With DFT-r2SCAN, we obtain for Cs2H4AsPO8 (C2) (remark: doubtful) a direction-averaged hole mass mh (harmonic mean) of 5.770 m_0.
Calculations on Hf3Pt2NiAl3 (P-62m) (+0.8% uniaxial strain along [0001]) with MS-PBEl yield a volume of 16.7 A^3/atom.
With DFT-PBEsol, we obtain for AlB2N3 (Cmc21) (remark: without LO-TO splitting) a highest optical phonon frequency at Γ of 996 1/cm.
Calculations on CrPd12Zn3 (P4/mmm) with PET-OMat-S (machine-learned potential) yield a lowest zone-centre optic mode frequency (negative when imaginary) of 49.22 1/cm.
Calculations on NaLi2MoO4 (I-42m) with LAK yield a largest atomic spin magnetic moment of 0.752 μB.
Calculations on KNbI5Cl (P1) with GW (G0W0 from r²SCAN) yield a calculated electronic band gap of 1.65 eV.
With DFT-HSE06, we obtain for Cd2HgS2Te (I-4m2) a calculated electronic band gap of 1.05 eV.
Calculations on IrSn2 (Fm-3m) (-0.75% biaxial strain in the (110) plane) with MS1 yield a near-Fermi-level density of states (DOS, window half-width ≈ 0.2 eV) of 0.404 states/eV per atom, a ⟨vF⟩ of 7.904 10⁵ m/s, a strain energy per atom of 1.428 meV/atom and a direction-averaged in-plane stress σip (positive for tension) of -1.152 GPa.
With PET-OMat-S (machine-learned potential), we obtain for TaCo2 (Fd-3m) (+1.5% biaxial strain in the (001) plane, other dimensions held) a strain energy per atom of 8.184 meV/atom and a direction-averaged in-plane stress σip (positive for tension) of 6.762 GPa.
With MACE-MPA-0 (machine-learned potential), we obtain for In4AlP4As (I-4m2) a lowest zone-centre optic mode frequency (negative when imaginary) of 51.52 1/cm.
With HSE06+D3, we obtain for C2H6O6 (P21/c) a longest O–X distance (X = first-shell neighbor) of 1.363 Å.
With DSH, we obtain for C5H10CdN4O4S2 (P212121) a calculated minimum direct energy gap of 6.958 eV.